Computed values

Crystal, Space group, System, Theory, Remark, Result
w-AlN, -, "boron replacing aluminum adjacent to oxygen replacing nitrogen (B_Al–O_N), charge -1, C1 but nearly Cs symmetry", RPBE at r2SCAN's lattice, -, "interatomic distance d_B–N from the defect B, averaged over 3 adjacent N atoms 1.659 Å; interatomic distance d_O–Al from the defect O, averaged over 3 adjacent Al atoms 1.830 Å"
Ge4SeS3, P-1, "Rh on Ge's site, an ordered alloy, on the 2i site with 2 S + 1 Se neighbours at a mean 2.48 Å", r2SCAN+rVV10 with HSE06 band edges, less sure for a partly filled d or f shell; a charge may not be stable, (-2/-3) CTL above the VBM 1.22 eV; (-2/-3) CTL below the CBM 0.40 eV
theta-Al2O3, -, "gallium replacing aluminum adjacent to magnesium replacing aluminum (Ga_Al–Mg_Al), charge 0, spin 1/2, on the Al site with 4 O at a mean 1.77 Å and the Al site with 6 O at a mean 1.93 Å, about C1 symmetry, nucleus: Al with 4 O at 1.73 to 1.82 Å, 1.82 Å from the atom with the most spin", HSE06, "HSE06, which gave the structure, may spread the hole too far; the isotropic part lacks core polarization", smallest-magnitude principal value of the ²⁷Al hyperfine tensor -19.8 MHz; intermediate-magnitude principal component of A(²⁷Al) -23.5 MHz; largest-magnitude principal value of the ²⁷Al hyperfine tensor -23.6 MHz
InAl7N8, "Cm, no. 8", "lead replacing aluminum (Pb_Al), an ordered alloy, on the 2a site with 4 N neighbours at a mean 1.91 Å", HSE06, "spin-orbit coupling matters here, and is left out; a charge may not be stable; the host's gap may be too narrow; this method missed its lab check", (+1/0) CTL above the VBM 3.02 eV; donor ionization energy (+1/0) 1.52 eV; acceptor ionization energy (0/-1) 3.22 eV; (0/-1) CTL below the CBM 1.32 eV
"a single Rh adatom on TiN(111), with a full layer of F in the places of the next N", -, including any reaction with the surface, r2SCAN+rVV10, "this method missed its lab check; it reacts with the surface, and a lower structure may well be missing; an idealized termination", single-atom adsorption strength relative to the gas-phase atom (higher = more strongly bound) 2.66 eV
β-Si3N4, P63/m, "C on N's site next to Si on N's site, charge -1, spin 1/2, on the N site with 3 Si at a mean 1.73 Å and the N site with 3 Si at a mean 1.73 Å, about C1 symmetry, nucleus: Si with 4 N at 1.69 to 1.74 Å, 3.05 Å from the atom with the most spin", PBEsol on HSE06 geometries, this charge is never the stable one, Voronoi atomic spin population ρ 0.011 electrons
low quartz (SiO2), -, "carbon replacing oxygen adjacent to fluorine replacing oxygen (C_O–F_O), net spin 0 μB at charge +3 and 1 μB at charge +2", r2SCAN, one charge is never the lowest (negative U); the pair isn't bound at some charges; an unsure charge correction; such energies were too low in their lab check, vertical photoluminescence energy for electron capture at charge +3 4.74 eV; vertical hole photoionization energy of the defect in charge state +3 1.87 eV
baddeleyite-type HfO2, -, "carbon replacing oxygen adjacent to lanthanum replacing hafnium (C_O–La_Hf), in its lowest form at each charge", DD-r2SCAN, the supercell may bias an open shell's anisotropy; not checked against measurements, "minimum principal component of the elastic dipole tensor, charge state -2, Fermi level at the valence band maximum (positive for expansion) 22.8 eV; elastic dipole P_mid (intermediate eigenvalue, positive for outward expansion of the crystal), charge -2, EF = VBM 29.0 eV; highest principal component of the elastic dipole tensor, P_max (charge state -2, Fermi level at the valence band maximum, positive for expansion of the host) 37.1 eV"